DFT results

K2NiF4-type MoO4Sr2
functional: r2SCAN
density: 5.61 g/cm³
energy above competing phases: -7 meV/atom
cohesive energy: 5.69 eV/atom
states at Fermi level: 0.14 per eV per atom